Calculated properties

## Ti3Mo3Os2 (space group R32)
r²SCAN results
D_calc: 11.00 g/cm³
formation energy ΔEcp relative to the most competing phases: 146 meV per atom
cohesive energy per atom: 6.22 eV/atom
density of states at the Fermi level: 0.65 per eV per atom

## Ca₂MnSbO₆ (space group P2₁/m, #11)
r²SCAN+U results
D_calc: 4.97 g/cm³
formation energy ΔEcp relative to the most competing phases: 13 meV per atom

## Zr₂AuAl₃ (space group P6₃/mmc, #194)
r²SCAN results
D_calc: 7.24 g/cm³
formation energy ΔEcp relative to the most competing phases: -41 meV per atom
cohesive energy per atom: 4.95 eV/atom
density of states at the Fermi level: 0.51 per eV per atom

## Cr₂ThO₆ (space group Fddd, #70)
r²SCAN+rVV10 results
D_calc: 6.69 g/cm³
formation energy ΔEcp relative to the most competing phases: 108 meV per atom
cohesive energy per atom: 6.25 eV/atom